DFT results

Within r2SCAN meta-GGA, Zn2NI (space group Pnma) (temp. 300 K) is found to have an a-axis lattice thermal conductivity of 1.6 W m-1 K-1, a phonon thermal conductivity along b of 1.9 W m-1 K-1 and a lattice part of the thermal conductivity along c of 1.4 W m-1 K-1.

Electron transport in Sr2ZnSbP (space group P21/m) was studied in r²SCAN + SOC (remark: The undoped crystal's own electrons and holes change the coefficient by 10 μV/K or more up to 10¹⁸ per cm³ at 600 K and up to 10¹⁹ at 900 K, and the second set's often at heavier doping and lower temperature too. Those values, of which some even have their sign reversed, hang on the gap, and on giving electrons and holes the same relaxation time. r2SCAN usually makes a gap too narrow. HSE06 gives these bands a gap of 0.97 eV), where its S (900 K, doping 1e+18 cm⁻³) equals 61 uV/K, its S (900 K, doping 1e+19 cm⁻³) equals -434 uV/K, its S (900 K, doping 1e+20 cm⁻³) equals -308 uV/K and its S (900 K, doping 1e+21 cm⁻³) equals -129 uV/K.

Within r2SCAN meta-GGA, LiBaBO3 (space group P21/c) is found to have an energy above the ground-state hull of 0.0 meV per atom, an atomisation energy per atom of 5.89 eV atom⁻¹ and a ρ_calc of 4.46 g/cm3.

BaGa2O3S (space group Imm2) was studied in r2SCAN meta-GGA, where its stiffness matrix element C11 equals 136 GPa, its stiffness matrix element C12 equals 37.1 GPa, its stiffness matrix element C13 equals 46.6 GPa, its stiffness matrix element C22 equals 103 GPa, its stiffness matrix element C23 equals 48.7 GPa and its stiffness matrix element C33 equals 137 GPa.

Within r2SCAN meta-GGA, SrZrTeO6 (space group P-31c) (at 600 K) is found to have an a-axis lattice thermal conductivity of 3.0 W m-1 K-1, a phonon thermal conductivity along b of 3.0 W m-1 K-1 and a lattice part of the thermal conductivity along c of 1.7 W m-1 K-1.

NaMg4(AsO4)3 (space group I-42d) was studied in r2SCAN meta-GGA, where its maximum e33 over all directions equals 0.18 C m⁻², its max. longitudinal piezo coefficient d equals 1.2 pC/N, its highest shear-mode piezoelectric charge coefficient equals 2.3 pC/N, its hydrostatic piezoelectric strain coefficient (magnitude) equals 0.0 pC/N, its longitudinal piezoelectric g constant maximised over direction equals 18.4 mV m/N and its square of the maximum thickness-mode electromechanical coupling factor equals 0.2 %.

Within r2SCAN meta-GGA, Ni3Sn-type Ti3In (temp. 300 K) is found to have a phonon frequency at which cumulative κ_lat reaches 50% of the total of 85 cm⁻¹ and a phonon frequency at which cumulative κ_lat reaches 90% of the total of 189 cm⁻¹.

Electron transport in SrCa2N2 (space group P-3m1) was studied in HSE06 + SOC, where its peak thermoelectric power factor per relaxation time at 300 K for a thermopower magnitude of 100 μV/K or more equals 2.1 ×10¹⁰ W/(m K² s).

Within r²SCAN + SOC, p-type conduction in C10H14CdN4O4 (space group P-1) is found to have a S (900 K, doping 1e+18 cm⁻³) of 762 uV/K, a S (900 K, doping 1e+19 cm⁻³) of 563 uV/K, a S (900 K, doping 1e+20 cm⁻³) of 364 uV/K and a S (900 K, doping 1e+21 cm⁻³) of 161 uV/K.

Within r2SCAN meta-GGA, yttrium scandate (YScO3) (space group Ibca) is found to have a low-frequency dielectric constant of 16. As measured, YScO3 (amorphous) has a static permittivity of 17 (film).

Within r2SCAN meta-GGA, MgTaNbO6 (space group P21212) is found to have a mass-specific isochoric heat capacity at 298 K of 0.419 J/(g K).

Li2BaBe4O6 (space group P4/ncc) (temp. 600 K) was studied in r2SCAN meta-GGA, where its frequency at 50% cumulative lattice thermal conductivity for 100 nm grains equals 86 cm⁻¹ and its frequency at 90% cumulative lattice thermal conductivity for 100 nm grains equals 494 cm⁻¹.

Within r2SCAN meta-GGA, KCd(NO2)3 (space group R3) (remark: signs depend on the cell's orientation) is found to have an ionic contribution to the electro-optic coefficient r33 of -1.57 pm/V, an ionic contribution to the electro-optic coefficient r13 of 0.73 pm/V, an ionic contribution to the electro-optic coefficient r51 of -0.21 pm/V, an ionic contribution to the electro-optic coefficient r41 of -1.37 pm/V, an ionic contribution to the electro-optic coefficient r22 of -0.77 pm/V and an ionic contribution to the electro-optic coefficient r11 of -0.18 pm/V.

Sr2InTaO6 (space group P21/c) (at 600 K) was studied in r2SCAN meta-GGA, where its phonon frequency at which cumulative κ_lat reaches 50% of the total equals 66 cm⁻¹ and its phonon frequency at which cumulative κ_lat reaches 90% of the total equals 329 cm⁻¹.

rhodium (Rh) was studied in r2SCAN meta-GGA, where its mean on-site interatomic force constant (IFC) for Rh equals 191 N/m.

Within r2SCAN meta-GGA, thortveitite-type indium disilicate (temp. 600 K) is found to have a phonon frequency at which cumulative κ_lat reaches 50% of the total of 71 cm⁻¹ and a phonon frequency at which cumulative κ_lat reaches 90% of the total of 299 cm⁻¹.